First-principles data

O vacancy near the interface of SiO2 on strain-relaxed Si0.25Ge0.75(001), 1.6 Å deep in the a-SiO2 layer measured from interface 2, bonded to 2 Si | hybrid DFT (HSE06) (remark: one site in one model; this method missed its lab check) | disproportionation energy U_eff for 2 D^q → D^(q+1) + D^(q−1), q = +1: -2.33 eV
amorphous Al3O3N, one N2 molecule | transition-state theory on PBE0-D3(BJ) on r2SCAN+rVV10 geometries (remark: not checked against measurements; a learned potential made the glass; for the intact gas, which may also react with the glass; uncertain by an order of magnitude or more; a real film may be far more permeable; in some cells the gas is partly an ion, which semilocal DFT favours, or one of the path's saddles is unconfirmed, so the barrier may be too low, or a lower path may be missing) | 5-cell median of log₁₀ permeability at 25 °C in the dilute limit, with permeability in mol·m/(m²·s·Pa): -101.7 | 5-cell median of log₁₀ permeability at 200 °C in the dilute limit, with permeability in mol·m/(m²·s·Pa): -69.9 | 5-cell median of log₁₀ permeability at 400 °C in the dilute limit, with permeability in mol·m/(m²·s·Pa): -53.8
amorphous In-Ga-Zn oxide (In:Ga:Zn = 2:1:3), O atom (bonded to 2 In and 1 Zn at 2.06 to 2.17 Å), defect-free, quenched sample 7 | r2SCAN with semicore states (remark: such values missed their lab check; a learned potential made the glass) | ¹⁷O quadrupolar coupling constant C_Q: -2.15 MHz
a single Ta adatom at an A step (with a square microfacet) of Cu(111) | transition-state theory on RPBE with r2SCAN+rVV10's prefactor (remark: the same calculation in r2SCAN+rVV10 missed its lab check on barriers; the adatom is metastable, as it's lower once it enters or rearranges the surface; functionals disagree on its spin) | step-down hop rate per path at 25 °C: 1.9e-05 s⁻¹ | step-down hop rate per path at 100 °C: 0.053 s⁻¹ | step-down hop rate per path at 250 °C: 430 s⁻¹ | step-down hop rate per path at 400 °C: 64000 s⁻¹